First-principles data

Q: What does r²SCAN give for LaGa3Ge in Cmcm?
A: The density of electronic states at ε_F is 0.37 per eV per atom.

Q: What does r2SCAN+U give for HfGeVO6 in P42nm?
A: The formation energy from the elements is -2.70 eV atom⁻¹.